DFT results

Crystal; Symmetry; Theory; Result
Mg2YAs2; P-3m1; SOGGA; volume 21.7 Å³/atom
PdNi₃Ge₂; #99; HISS; computed band gap 0.00 eV